Formula & Functional & Thermal trap depth of the first electron [eV] & Optical ionisation energy of the first captured electron [eV] & Effective U [eV] & E_bind [eV] \\
\hline
HfO2 with an O vacancy on a threefold site next to Ta and La (Δμ(O) = −2 eV) & HSE06 hybrid DFT & 2.09 & 3.42 & 0.280 & 1.17 \\